Simulation summary

With hybrid DFT (HSE06), we obtain for the (11-20) surface of MgHgTe2 (space group P3m1) (6.9 Å film) a surface energy of 0.22 J/m2.